Simulation summary

HSE06 hybrid DFT gives an aluminum–boron defect pair (Al$_{\mathrm{Si}}$–B$_{\mathrm{C}}$) in 4H-SiC in P6$_{3}$mc, #186 (4H polytype, charge -1, spin 1/2, on the hexagonal site of Si and the quasi-cubic site of C, about Cs symmetry, nucleus: C with 3 Si at 1.85 to 1.86 Å and 1 Al at 1.96 Å, 3.27 Å from the atom with the most spin, mean of 2 alike) a principal ¹³C hyperfine coupling constant of smallest magnitude of 6.58 MHz, an intermediate-magnitude principal value of the ¹³C hyperfine tensor of 6.72 MHz, a largest-magnitude principal component of the carbon-13 HFC tensor of 20.9 MHz and a core-polarization correction to the ¹³C Fermi-contact hyperfine coupling of -4.88 MHz.